Computed values

Co (P63/mmc), step along [0001] on the (10-10) surface, unreconstructed, terrace ending in a close pair of planes, one layer high, from the vicinal (6-1-50) surface with terraces 13.5 Å wide, second lowest-energy edge termination in PBEsol, whose least coordinated atom is Co with 5 neighbours, mean over the Co atoms with 9 neighbours within 2.92 Å
functional: DFT (PBEsol)
z − z_bulk (z along the outward normal of the vicinal surface): 0.00 Å
mean bond-length relaxation (d − d_bulk)/d_bulk: -0.9 %
mean energy of the filled d states (E_F set to zero): -2.08 eV
atomic magnetic moment: 1.68 μ_B

Ni (Fm-3m), kink in the A step (close-packed, with a square microfacet) on the (111) surface, unreconstructed, from the vicinal (9 7 13) surface with kinks 6.1 Å apart and terraces 8.2 Å wide, for the Ni atom with 6 neighbours within 2.94 Å
functional: DFT (PBEsol)
z − z_bulk (z along the outward normal of the vicinal surface): -0.14 Å
mean bond-length relaxation (d − d_bulk)/d_bulk: -2.7 %
mean energy of the filled d states (E_F set to zero): -1.62 eV
atomic magnetic moment: 0.77 μ_B

tetragonal ruthenium oxide(100) surface (P42/mnm), rutile form, slab 17.9 Å thick, relaxed with (1×1) periodicity, cleavage between atomic layers separated by 0.50 Å, top and bottom terminated by O, for the ruthenium lying 0.95 Å deeper than the outermost atom
functional: r2SCAN meta-GGA
out-of-plane displacement Δz from the bulk site (positive outward): 0.01 Å
in-plane displacement from the bulk position: 0.06 Å
Bader effective charge Q: 1.76 e
shortest Ru-O interatomic distance: 1.885 Å

cubic titanium mononitride (Fm-3m), close-packed B-type step (triangular microfacet) on the Ti-terminated (111) surface, unreconstructed, one layer high, from the vicinal (221) surface with terraces 8.6 Å wide, lowest-energy edge termination in PBEsol at midway chemical potentials, whose least coordinated atom is Ti with 3 neighbours, with 0.67 more N atoms per period than the crystal and its terraces would have, mean over the Ti atoms with 3 neighbours within 2.53 Å
functional: DFT (PBEsol)
z − z_bulk (z along the outward normal of the vicinal surface): -0.13 Å
mean bond-length relaxation (d − d_bulk)/d_bulk: -5.2 %
mean energy of the filled d states (E_F set to zero): -2.68 eV

cubic strontia(211) surface (Fm-3m), slab thickness 15.8 Å, 1×1 surface unit cell, geometry optimized, interplanar distance at the cut 1.05 Å, mixed Sr/O termination on both faces, O at depth 1.37 Å from the uppermost atom
functional: r2SCAN meta-GGA
remark: may depend on the slab's thickness
out-of-plane displacement Δz from the bulk site (positive outward): 0.15 Å
in-plane displacement from the bulk position: 0.26 Å
Bader effective charge Q: -1.49 e
shortest O-Sr interatomic distance: 2.346 Å

Mo (Im-3m), kink in the step along [-111] on the (211) surface, unreconstructed, from the vicinal (15 5 8) surface with kinks 8.1 Å apart and terraces 10.6 Å wide, mean over the Mo atoms with 12 neighbours within 3.25 Å
functional: DFT (PBEsol)
z − z_bulk (z along the outward normal of the vicinal surface): 0.03 Å
mean bond-length relaxation (d − d_bulk)/d_bulk: -0.7 %
mean energy of the filled d states (E_F set to zero): -2.54 eV

W (Im-3m), step along [01-1] (that of faces tilted towards (111)) on the (211) surface, unreconstructed, one layer high, from the vicinal (322) surface with terraces 9.1 Å wide, for the W atom with 10 neighbours within 3.28 Å
functional: DFT (PBEsol)
z − z_bulk (z along the outward normal of the vicinal surface): -0.07 Å
mean bond-length relaxation (d − d_bulk)/d_bulk: -1.6 %
mean energy of the filled d states (E_F set to zero): -2.59 eV

cubic ruthenium monoaluminide(311) surface (Pm-3m), slab thickness 16.2 Å, surface cell 1×1, ions relaxed, plane spacing d = 0.45 Å at the cut, as-cut terminations Ru and Al, Al side, Ru atom at depth 0.40 Å (outermost atom at 0)
functional: r2SCAN meta-GGA
remark: r2SCAN probably overstates the clean faces' magnetism
out-of-plane displacement Δz from the bulk site (positive outward): -0.12 Å
in-plane displacement from the bulk position: 0.11 Å
Bader effective charge Q: -1.57 e
shortest Ru-Al interatomic distance: 2.499 Å
atomic magnetic moment: 0.66 μ_B

cubic zinc(II) selenide(111) surface (F-43m), asymmetric Zn/Se-terminated (1×1) slab, 19.6 Å thick, cut across a 2.45 Å interlayer gap and relaxed, top Zn atom of the Zn face
functional: r2SCAN meta-GGA
remark: may depend on the slab's thickness
out-of-plane displacement Δz from the bulk site (positive outward): -0.13 Å
in-plane displacement from the bulk position: 0.00 Å
Bader effective charge Q: 0.66 e
shortest Zn-Se interatomic distance: 2.377 Å

hexagonal ruthenium metal (P63/mmc), close-packed step edges (alternating A/B) on the (0001) face, stepped (01-14) surface, unreconstructed, one-layer-high steps alternating between two types, terraces 4.7 Å wide, Ru coordinated 10-fold within 3.15 Å
functional: DFT (PBEsol)
z − z_bulk (z along the outward normal of the vicinal surface): 0.00 Å
mean bond-length relaxation (d − d_bulk)/d_bulk: -0.9 %
mean energy of the filled d states (E_F set to zero): -3.02 eV

tungsten silicide, [3-31]-oriented step edge on the (110) face, C11b, no reconstruction, monolayer-high step from the (5 4 -3) vicinal surface, terrace width 10.2 Å, Si atoms of coordination number 6 (neighbours inside 3.13 Å), averaged
functional: DFT (PBEsol)
z − z_bulk (z along the outward normal of the vicinal surface): -0.03 Å
mean bond-length relaxation (d − d_bulk)/d_bulk: -0.5 %

trigonal silicon dioxide(11-20) surface (P3121), α-quartz structure, 17.2 Å slab, relaxed in the 1×1 cell, a corrugated cut whose sides interlock by 1.41 Å, with O outermost on both sides, on one of the slab's two faces, for the Si atom 1.20 Å below the outermost atom
functional: r2SCAN meta-GGA
remark: may depend on the slab's thickness; the slab may have begun to change phase, so it may depend on the thickness; the clean faces are a reconstruction, which may need heat to form
out-of-plane displacement Δz from the bulk site (positive outward): -0.49 Å
in-plane displacement from the bulk position: 1.01 Å
Bader effective charge Q: 3.22 e
shortest Si-O interatomic distance: 1.595 Å